First-principles data

A copper-on-cobalt substitution (CuCo) (site 2 of 2) in PdCo3 in I4/mmm (dopant: Cu, 16.7%) was studied in PBEsol, where its DOS within ~0.4 eV of EF equals 1.064 states/eV per atom, its spin polarization near EF equals -68.61 %, its net spin magnetic moment per cell equals 9.258 μB and its largest on-site spin moment equals 1.804 μB.

Ga substituting for B in YNi3AuB in P-31m (1 in 6) was studied in r2SCAN, where its energy of substitution equals 1.69 eV.

Zn substituting for Al in Fe7Al in I4/mmm (1 in 4) was studied in PBEsol, where its DOS within ~0.4 eV of EF equals 0.991 states/eV per atom, its spin polarization near EF equals 11.02 %, its net spin magnetic moment per cell equals 56.97 μB and its largest on-site spin moment equals 2.268 μB.

Within HISS, GaRh2YSi in P4/nmm is found to have a DOS within ~0.4 eV of EF of 0.430 states/eV per atom.

ZrSi2O6 in C2/c was studied in MACE-MPA-0 (machine-learned potential), where its bulk modulus B0 equals 89 GPa.

Within SG4, a neutral tellurium vacancy defect (VTe) (site 7 of 9) in In2BiSb3Te9 in P1 (30-atom supercell) is found to have a DOS within ~0.4 eV of EF of 0.321 states/eV per atom.

Within r2SCAN, WLiRbO4(100) in I-4 (11.5 Å slab) is found to have a theoretical lowest direct bandgap of 5.184 eV.

Within r2SCAN, a (111) film of K2VBr6 (about 12 Å thick (on the ordered crystal's own axes), with Cs for the outermost K) (remark: doubtful: differences from other cells or methods may come from unequal k-meshes, smearings or other settings) is found to have a theoretical VBM–CBM gap of 0.00 eV.

A neutral Cs vacancy in Cs2LiCrI6 in P-3m1 (30-atom cell) was studied in PBEsol (remark: doubtful: the moment doesn't fit the electron count, so bands are partly filled on this k-mesh), where its theoretical largest spacing between adjacent energy levels near the Fermi level equals 1.064 eV and its theoretical HOMO-LUMO gap equals 0.000 eV.

V3Nb3C4 in Amm2 was studied in PBEsol, where its enthalpy of formation equals -0.22 eV atom⁻¹.

A gold-on-silver substitution (AuAg) in GaCd2AgS4 in Pmn2_1 (site fraction 1/4) was studied in HSE12s, where its theoretical largest spacing between adjacent energy levels near the Fermi level equals 2.371 eV and its theoretical HOMO-LUMO gap equals 2.371 eV. In the lab, undoped GaCd2AgS4 (orthorhombic, Pmn21) shows an optical gap of 2.15 eV (300 K).

Within r2SCAN+rVV10, a sheet of CdPb3SSe3 in Imm2 (2-layer) is found to have a cleavage energy Ecl of 0.47 J/m^2.